{"formula": "a 6-layer stack of MoS2 in AbA BcB CaC AbA BcB CaC stacking", "case": "sites lettered from the bottom, anions in capitals", "xc": "r2SCAN+rVV10", "remark": "not checked against measurements", "share of the valence band maximum on layer 6 from the bottom [%]": 15, "conduction band minimum relative to the vacuum above (at K) [eV]": -4.662, "share of the conduction band minimum on layer 1 from the bottom [%]": 100, "share of the conduction band minimum on layer 2 from the bottom [%]": 0.00, "share of the conduction band minimum on layer 3 from the bottom [%]": 0.00, "share of the conduction band minimum on layer 4 from the bottom [%]": 0.00}
{"formula": "6-layer stack of H-MoTe2 in AbA BcB AbA BcB AbA BcB stacking", "case": "stacking notation starts at the bottom, capitals mark anions", "xc": "HSE06 on r2SCAN+rVV10 geometries", "remark": "not checked against measurements", "share of the valence band maximum on layer 6 from the bottom [%]": 3, "conduction band minimum relative to the vacuum above (at 0.60 of the way from Γ to K) [eV]": -3.839, "share of the conduction band minimum on layer 1 from the bottom [%]": 6, "share of the conduction band minimum on layer 2 from the bottom [%]": 15, "share of the conduction band minimum on layer 3 from the bottom [%]": 30, "share of the conduction band minimum on layer 4 from the bottom [%]": 24}
{"formula": "8-monolayer-thick WS₂ film with AbA BcB CaC AbA BcB CaC AbA BcB stacking order", "case": "stacking notation starts at the bottom, capitals mark anions", "xc": "r2SCAN+rVV10", "remark": "not checked against measurements", "share of the valence band maximum on layer 6 from the bottom [%]": 31, "share of the valence band maximum on layer 7 from the bottom [%]": 40, "share of the valence band maximum on layer 8 from the bottom [%]": 14, "conduction band minimum relative to the vacuum above (at K) [eV]": -4.372, "share of the conduction band minimum on layer 1 from the bottom [%]": 100, "share of the conduction band minimum on layer 2 from the bottom [%]": 0.00}
{"formula": "8-layer stack of BN in Ab Bc Ca Ab Bc Ca Ab Bc stacking", "case": "stacking notation starts at the bottom, capitals mark anions", "xc": "HSE06 on r2SCAN+rVV10 geometries", "remark": "not checked against measurements", "share of the valence band maximum on layer 6 from the bottom [%]": 0.00, "share of the valence band maximum on layer 7 from the bottom [%]": 0.00, "share of the valence band maximum on layer 8 from the bottom [%]": 0.00, "conduction band minimum relative to the vacuum above (at M) [eV]": -0.877, "share of the conduction band minimum on layer 1 from the bottom [%]": 0.00, "share of the conduction band minimum on layer 2 from the bottom [%]": 0.00}
{"formula": "multilayer MoSe₂ with 6 layers ordered AbA, BcB, CaC, AbA, BcB, CaC from the bottom up", "case": "stacking notation starts at the bottom, capitals mark anions", "xc": "HSE06 on r2SCAN+rVV10 geometries", "remark": "not checked against measurements", "share of the valence band maximum on layer 6 from the bottom [%]": 16, "conduction band minimum relative to the vacuum above (at 0.56 of the way from Γ to K) [eV]": -4.075, "share of the conduction band minimum on layer 1 from the bottom [%]": 23, "share of the conduction band minimum on layer 2 from the bottom [%]": 38, "share of the conduction band minimum on layer 3 from the bottom [%]": 26, "share of the conduction band minimum on layer 4 from the bottom [%]": 10}